Formula & Symmetry & Method & Remark & Energy of mixing from Sc2NbB6 and Hf2NbB6 in the P6/mmm structure [meV/atom] \\
\hline
HfScNbB6 & P-6m2 & rSCAN & doubtful: it includes the strain energy of another functional's geometry & -30.62 \\